Calculated properties

Q: What does optB88-vdW//rev-vdW-DF2 give for the reaction H₂* + O* → OH* + H* on Ru(0001) (remark: not checked against measurements)?
A: The Δ_rE for separately adsorbed species is 0.03 eV.

Task: estimate the optB88-vdW//rev-vdW-DF2 result for the reaction MoO2(acac)2* → MoO2(CH3C(O)CC(CH3)O)(acac)* + H* on Mo(110) (acac: acetylacetonate) (remark: this method puts whole depositions too far uphill; close to its periodic image, so may depend on the cell's size).
Answer: Δ_rE for separately adsorbed species -0.97 eV

Q: What does rev-vdW-DF2 give for the reaction C2H6* → 2 CH3* on Si/Ti-terminated C54-TiSi2(131) (axes a < b < c) (remark: not checked against measurements)?
A: The Δ_rE for separately adsorbed species is 0.13 eV.

Task: estimate the RPBE//rev-vdW-DF2 result for the surface reaction Al(CH₃)₂Cl₂(ads) + ScCl₂(ads) → Al(CH₃)Cl₂(ads) + Sc(CH₃)Cl₂(ads) on Al/Sc-terminated Al₃Sc(111) (remark: this method puts whole depositions too far uphill).
Answer: Δ_rE for separately adsorbed species -0.15 eV

Q: What does rev-vdW-DF2//r²SCAN+rVV10 give for the reaction O-H* + Ru(C6H6)(chd) → O-Ru(chd)(C6H6·H)* (Ru(C6H6)(chd) = (benzene)(1,3-cyclohexadiene)ruthenium) on amorphous TiO2 with 4.1 OH per nm² (1.46 nm² cell) (remark: not checked against measurements; one patch of a glass that a learned potential made)?
A: The ΔE, separated reactants → adsorbed products, annealed surface is -0.84 eV.

Q: What does RPBE//rev-vdW-DF2 give for the reaction SiBrI2* → SiBrI* + I* on Si-terminated tetragonal WSi2(112) (remark: not checked against measurements)?
A: The Δ_rE for separately adsorbed species is -0.68 eV.

Q: What does optB88-vdW//r²SCAN+rVV10 give for the reaction O-[C5H15N2Si]* + Hf(NMe2)4 → O-Hf(NMe2)3* + [C5H15N2Si]NMe2 (Hf(NMe2)4 = tetrakis(dimethylamido)hafnium) at a full inhibitor layer of tris(dimethylamino)(methyl)silane (bound by SiMe(NMe2)3 + H* → SiC5H15N2* + C2H7N; 1.4 per nm²) on a-SiO₂ slab with 4.1 surface OH per nm² (1.45 nm² periodic slab model) (remark: not checked against measurements; one patch of a glass that a learned potential made; the separated products may be too high; the slab has a lower form)?
A: The E(separated products) − E(separated reactants) is -0.18 eV.

Q: What does rev-vdW-DF2 give for the elementary step CN* → C* + N* on NiSi(111) (Ni/Si-terminated) (remark: not checked against measurements; the surface itself rearranges)?
A: The Δ_rE for separately adsorbed species is -0.16 eV.

Task: estimate the optB88-vdW//rev-vdW-DF2 result for the dissociation of Mo(N(CH₃)₂)(NH)* into Mo(NH)* and N(CH₃)₂* on Mo/N-terminated β-Mo₂N(001) (remark: this method puts whole depositions too far uphill; the program warned about an electronic state).
Answer: Δ_rE for separately adsorbed species 1.15 eV

Task: estimate the r²SCAN+rVV10 result for the reaction Si-N + H2 → Si-H + H-N of one molecule with one Si-N bond in Si₂₈B₂₄N₅₄C₈H₁₀ model of amorphous SiBCN with 8 at.% hydrogen (one 1.82 Å bond, chosen for its low-lying saddle point, between the attacked Si (bonded to 4 N) and the leaving N (bonded to 1 B and 2 Si, at 78° and 136° to the bond)) (remark: this method missed its lab check on reaction energies; the glass is a bond-switching model; other bonds change too; this glass's gap and easiest reactions may be those of defects; the molecule splits at another bond first).
Answer: reaction energy relative to the gas-phase molecule and the pristine glass (negative = exothermic) 0.37 eV

Q: What does r²SCAN+rVV10 give for the reaction MoF6 → MoF5* + F* on bare Cu(100) slab (1.01 nm² periodic slab model) (remark: not checked against measurements)?
A: The reaction energy from the separated reactants to the adsorbed products is -1.59 eV.

Q: What does HSE06-D3(BJ)//r²SCAN+rVV10 with a ωB97M-V cluster correction give for the reaction Ge2H6(g) → GeH3* + GeH3* (dissociative adsorption) at two bonded surface atoms (bare Si and bare Si) on otherwise H-covered Si(110) (1.25 nm² cell) (remark: not checked against measurements; other bonds change too; the product isn't quite the equation's)?
A: The overall reaction energy, from the separated reactants to the product is -1.26 eV.

Task: estimate the r²SCAN+rVV10//rev-vdW-DF2 result for SiCl₃CH₃* → CH₃* + SiCl₃* on Si-terminated tetragonal MoSi₂(112) (remark: not checked against measurements).
Answer: Δ_rE for separately adsorbed species -1.18 eV

Task: estimate the ωB97M-V//r²SCAN+rVV10 result for the reaction O-H* + O-ZrCl3* → (O)2ZrCl2* + HCl (later ligand exchange; following O-H* + ZrCl4 → O-ZrCl3* + HCl; the grafted Zr is bonded to one O and two OH of the surface) on hydroxylated α-Al₂O₃(0001) surface (15.3 bridging OH nm⁻²) (1.37 nm² simulation cell) (remark: not checked against measurements).
Answer: E_rxn to the isolated products, best site sampled 1.74 eV

Q: What does rev-vdW-DF2 give for the reaction Rh(hfac)(CO)2* + O* → Rh(CF3C(O)CC(CF3)O)(CO)2* + OH* on Rh(111) (hfac: hexafluoroacetylacetonate) (remark: this method puts whole depositions too far uphill)?
A: The Δ_rE for separately adsorbed species is 0.58 eV.

Task: estimate the r²SCAN+rVV10//rev-vdW-DF2 result for the reaction CH3CH2CH2CH3* → CH3CH2CH2CH2* + H* on Ir(211) (remark: not checked against measurements).
Answer: Δ_rE for separately adsorbed species -0.85 eV

Task: estimate the optB88-vdW//rev-vdW-DF2 result for the surface reaction cyclo[CH(SiI₃)CHCHCHCH]* → cyclo[CH(SiI₂)CHCHCHCH]* + I* over the Si-terminated (111) plane of NiSi₂ (remark: not checked against measurements).
Answer: Δ_rE for separately adsorbed species -1.00 eV

Q: What does r²SCAN+rVV10//rev-vdW-DF2 give for I atom transfer from adsorbed AlBrI₃ to the Al-terminated Al₃Ta(110) surface, leaving AlBrI₂* (remark: this method puts whole depositions too far uphill; a bond is so stretched that an adsorbate may be little more than its pieces)?
A: The Δ_rE for separately adsorbed species is -0.81 eV.

Q: What does r²SCAN+rVV10//rev-vdW-DF2 give for COOH* dissociation to COH* + O* at the (111) surface of nickel (remark: not checked against measurements)?
A: The Δ_rE for separately adsorbed species is -0.15 eV.

Task: estimate the optB88-vdW//rev-vdW-DF2 result for dissociation of adsorbed SiClI₂ into adsorbed SiClI and an adsorbed I atom on Si-terminated PtSi(011) (axes b < a < c) (remark: not checked against measurements; a bond is so stretched that an adsorbate may be little more than its pieces).
Answer: Δ_rE for separately adsorbed species -0.21 eV

Q: What does HSE06-D3(BJ)//r²SCAN+rVV10 give for the reaction O-[C4H12NSi]* + Hf(MeCp)2Me(OMe) → O-Hf(MeCp)2(OMe)* + [C4H12NSi]Me (Hf(MeCp)2Me(OMe) = methoxo(methyl)bis(methylcyclopentadienyl)hafnium) at a full inhibitor layer of bis(dimethylamino)dimethylsilane (bound by SiMe2(NMe2)2 + H* → SiC4H12N* + C2H7N; 1.7 per nm²), less one molecule per cell, on amorphous HfO2 with 6.7 OH per nm² (1.19 nm² cell) (remark: not checked against measurements; one patch of a glass that a learned potential made; other bonds change too)?
A: The reaction energy from the separated reactants to the adsorbed products is -1.56 eV and the E(separated products) − E(separated reactants) is -0.34 eV.

Q: What does optB88-vdW//rev-vdW-DF2 give for the reaction CH3OH* → CH2OH* + H* on Ni-terminated δ-Ni2Si(100) (axes b < a < c) (remark: not checked against measurements)?
A: The Δ_rE for separately adsorbed species is 0.54 eV.

Q: What does HSE06-D3(BJ)//r²SCAN+rVV10 give for the reaction O-H* + Mo(MeCp)(CO)2(NO) → O-Mo(CO)2(NO)* + MeCpH (Mo(MeCp)(CO)2(NO) = dicarbonyl(methylcyclopentadienyl)(nitrosyl)molybdenum) on monoclinic ZrO₂(1̄11), hydroxylated (4.5 bridging OH per nm²) (1.33 nm² periodic slab model) (remark: not checked against measurements)?
A: The reaction energy from the separated reactants to the adsorbed products is -0.29 eV, the E(separated products) − E(separated reactants) is 0.14 eV and the energy cost of desorbing the volatile by-product is 0.44 eV.

Task: estimate the rev-vdW-DF2//r²SCAN+rVV10 result for the reaction [C3H8N]* + HfCl4 → Cl* + [C3H8N]HfCl3* at a full inhibitor layer of trimethylamine (bound by NMe3 → C3H8N* + ½ H2; 3.4 per nm²) on bare W(110) (1.48 nm² cell) (remark: not checked against measurements; a product has no bond to the surface, and might desorb).
Answer: reaction energy from the separated reactants to the adsorbed products -0.55 eV